Simulation summary

compound & space group & functional & result \\
\hline
FeMn$_{2}$Sr$_{3}$O$_{9}$ & No. 164 & r2SCAN+U & modulus of rigidity 106 GPa; elastic modulus (E) 263 GPa; Poisson's ratio 0.24; volumetric mass density 5.54 g/cm^3; K 172 GPa; universal anisotropy 0.00 \\
Sn$_{2}$TeSe$_{2}$ & No. 71 & r2SCAN+rVV10 & EFG V$_{zz}$ (Sn) 8.66 ×10²¹ V/m²; η of the EFG at Sn 0.11; EFG V$_{zz}$ (Te) -54.3 ×10²¹ V/m²; η of the EFG at Te 0.34; EFG V$_{zz}$ (Se) -10.2 ×10²¹ V/m²; η of the EFG at Se 0.14 \\
K₂PbSnCl₆ & R3 & r2SCAN+rVV10 & hole effective mass m$_{h}$* in the (001) plane 0.80 mₑ; effective hole mass along the crystallographic c axis 1.2 mₑ \\
cubic silicon nitride & - & r2SCAN & energy offset between the first and second valence bands 0.00 eV \\
BeZnS$_{2}$ & No. 8 & r2SCAN & enthalpy of formation -1.06 eV/atom \\
CuAu3 & I4/mmm & r2SCAN & unscreened intraband plasma energy 8.00 eV; minimum unscreened ħω_p over polarizations 7.68 eV; localised surface plasmon Q factor (−ε$_{1}$/ε$_{2}$) for 633 nm light 1.4; total solar absorptance of an opaque surface 23 %; T$_{lum}$ (film thickness 10 nm) 46 %; hyperbolic window width 0.00 eV \\
SrKAs & No. 62 & HSE06 & calculated energy gap 1.96 eV \\
La3N2Cl3 & Cmcm & r2SCAN+rVV10 & energy offset between the first and second valence bands 0.00 eV \\
Na2Mn2RhO6 & C2/m & r2SCAN+U & saturation magnetisation μ_0M_s 0.65 T; spin polarization ratio at the Fermi level 100 % \\
Sn$_{2}$LiSeS$_{3}$ & No. 166 & r2SCAN & ρλ product along the least favorable axis 37.4 ×10⁻¹⁶ Ω m² \\
Pd$_{13}$Ni$_{2}$ & No. 2 & r2SCAN & magnetic moment at the Ni site 1.26 μB \\
Mn8Ru & I4/mmm & r2SCAN & plasma frequency 2.46 eV; r.m.s. Fermi speed 2.41 ×10⁵ m/s; resistivity–mean free path product (ρλ) 22.6 ×10⁻¹⁶ Ω m²; ω$_{p}$,min 1.70 eV; maximum Drude plasma frequency 3.53 eV; ρλ product along the best axis 12.0 ×10⁻¹⁶ Ω m² \\